Compound & System & Theory & Remark & Transition level above valence band of amorphous InGaZnO4 (+1/0) [eV] \\
\hline
O vacancy with 2 N replacing 2 neighboring O near the a-SiO2/a-InGaZnO4 interface (model 2) & 0.5 Å from interface 1 on the amorphous InGaZnO4 side & TASK & one site in one model; the glass itself may hold the carrier; the same calculation in HSE06 missed its lab check & 0.70 \\
O interstitial near the amorphous Al2O3/amorphous InGaZnO4 interface & 2.3 Å into the amorphous Al2O3 from interface 1, bonded to 1 Al + 1 In + 1 O at charge +1, bonded to 2 Al + 1 In at charge -2 & r2SCAN & one site in one model; one charge is only metastable; the glass itself may hold the carrier; includes a wider rearrangement of the stack; not converged with the cell's size; the same calculation in HSE06 missed its lab check & 0.10 \\